{"compound": "amorphous InGaZnO4 of low density (5.24 g/cm³)", "system": "O atom (bonded to 2 In and 2 Zn; 3.00 Å from the defect) at interstitial H (charge -1; as H on metal; nearest metals Zn at 1.6 Å, Zn at 2.6 Å, Ga at 2.7 Å, Zn at 3.1 Å and In at 3.1 Å)", "method": "LAK on r2SCAN geometries", "remark": "such values missed their lab check; a learned potential made the glass; usually not the lowest form at this charge", "C_Q(¹⁷O) [MHz]": -2.07}